Computed values

With r2SCAN, we obtain for a substitutional In impurity at the Al site (In(Al)) in ordered Ga₀.₇₅Al₀.₂₅P in P4̄3m (atomically ordered alloy) a Bader charge of the In atom (defect charge 0) of 0.95 e. Calculations on a substitutional In impurity at the Zn site (In(Zn)) in ordered Mg₀.₂₅Zn₀.₇₅Se in P4̄3m (atomically ordered alloy) with r2SCAN yield a Bader charge of the In atom (defect charge +1) of 1.18 e. Calculations on a top In atom (originally bonded to 6 F) carrying 2 dmae (the surface has 2 F fewer; dmae = 2-dimethylaminoethoxide) on InF₃ surface with (011̄2) orientation (1.17 nm² surface cell) with r2SCAN+rVV10 yield a Bader charge of the In atom of 2.17 e, a total Bader charge of the ligands of -1.00 e, an outward displacement of the In atom of -0.06 Å, a length of the In atom's shortest bond to the surface of 2.06 Å and a number of the In atom's remaining bonds to the surface of 4.